{"compound": "a-In2O3", "system": "In atom (bonded to 5 O; 2.67 Å from the defect) at interstitial H (charge -1; as a hydroxyl; nearest metals In at 2.7 Å, In at 2.7 Å, In at 2.8 Å, In at 3.0 Å and In at 3.1 Å)", "method": "HSE06 on r2SCAN geometries", "remark": "such values missed their lab check, which had only other elements; a learned potential made the glass; it may ionize in a larger cell; metals trap two of the electrons, and in HSE06 such forms are almost never as stable as charge +1", "¹¹⁵In nuclear quadrupole coupling constant (C_Q) [MHz]": 243}
{"compound": "amorphous InGaZnO4 of low density (4.75 g/cm³)", "system": "In atom (bonded to 5 O at 2.13 to 2.16 Å), defect-free, quenched sample 5", "method": "DFT (r2SCAN)", "remark": "such values missed their lab check, which had only other elements; a learned potential made the glass", "¹¹⁵In nuclear quadrupole coupling constant (C_Q) [MHz]": 215, "quadrupolar asymmetry parameter η_Q": 0.67}
{"compound": "amorphous In-Ga oxide (In:Ga = 1:1)", "system": "In atom (bonded to 4 O; 3.20 Å from the defect) at an O vacancy holding one H (charge +1; as H on metal; the missing O was bonded to 3 In and 1 Ga; nearest metals Ga at 1.9 Å, In at 2.2 Å, In at 2.5 Å, In at 2.8 Å and In at 3.2 Å)", "method": "DFT (r2SCAN)", "remark": "such values missed their lab check, which had only other elements; a learned potential made the glass", "¹¹⁵In nuclear quadrupole coupling constant (C_Q) [MHz]": 271, "quadrupolar asymmetry parameter η_Q": 0.52}
{"compound": "a-In–Ga–Zn–O with cation ratio In:Ga:Zn = 3:1:1", "system": "In atom (bonded to 5 O at 2.06 to 2.21 Å), defect-free, quenched sample 4", "method": "DFT (r2SCAN)", "remark": "such values missed their lab check, which had only other elements; a learned potential made the glass", "¹¹⁵In nuclear quadrupole coupling constant (C_Q) [MHz]": 211, "quadrupolar asymmetry parameter η_Q": 0.59}
{"compound": "amorphous In-Ga-Zn oxide (In:Ga:Zn = 3:1:2)", "system": "In atom (bonded to 5 O; 3.55 Å from the defect) at interstitial H (charge +1; as a hydroxyl; nearest metals Zn at 2.3 Å, Zn at 2.3 Å, In at 2.6 Å, In at 2.9 Å and In at 3.0 Å)", "method": "DFT (r2SCAN)", "remark": "such values missed their lab check, which had only other elements; a learned potential made the glass; the sign means little, as η is near 1", "¹¹⁵In nuclear quadrupole coupling constant (C_Q) [MHz]": 277, "quadrupolar asymmetry parameter η_Q": 0.92}
{"compound": "a-In–Ga–Zn–O with cation ratio In:Ga:Zn = 10:1:1", "system": "In atom (bonded to 6 O; 3.31 Å from the defect) at an O vacancy holding one H (charge -1; as H on metal; the missing O was bonded to 3 In; nearest metals In at 2.1 Å, In at 2.2 Å, In at 2.4 Å, Ga at 2.9 Å and In at 3.5 Å)", "method": "HSE06 on r2SCAN geometries", "remark": "such values missed their lab check, which had only other elements; a learned potential made the glass; it may ionize in a larger cell; metals trap two of the electrons, and in HSE06 such forms are almost never as stable as charge +1; includes a lasting rearrangement of the glass", "¹¹⁵In nuclear quadrupole coupling constant (C_Q) [MHz]": -80}
{"compound": "a-In–Ga–Zn–O with cation ratio In:Ga:Zn = 5:1:3", "system": "In atom (bonded to 5 O; 2.94 Å from the defect) at an O vacancy (charge +2; the missing O was bonded to 3 In; nearest metals In at 2.3 Å, In at 2.6 Å, In at 2.6 Å, Zn at 2.9 Å and In at 2.9 Å)", "method": "DFT (r2SCAN)", "remark": "such values missed their lab check, which had only other elements; a learned potential made the glass", "¹¹⁵In nuclear quadrupole coupling constant (C_Q) [MHz]": 261, "quadrupolar asymmetry parameter η_Q": 0.32}
{"compound": "amorphous InGaO_x (In/Ga = 3/1)", "system": "In atom (bonded to 6 O at 2.14 to 2.34 Å), defect-free, quenched sample 1", "method": "HSE06 on r2SCAN geometries", "remark": "such values missed their lab check, which had only other elements; a learned potential made the glass", "¹¹⁵In nuclear quadrupole coupling constant (C_Q) [MHz]": -148}